DFT results

monoclinic HfO$_2$, W$_\text{Hf}$, net spin 2 μB at charge 0 and 3 μB at charge -1; HSE06; ΔQ (0/-1) 3.74 amu^½ Å; maximum atomic displacement between charge states 0 and -1 0.33 Å